Computed values

NaCl, neutral Li(i) center, 32-atom cell, Na-rich by MACE-MPA-0 (machine-learned potential) -> formation energy E_f -0.2 eV
In4GaBi5 (I-4m2), (100) surface, 4.8 Å film by PBE -> ionization energy 4.4 eV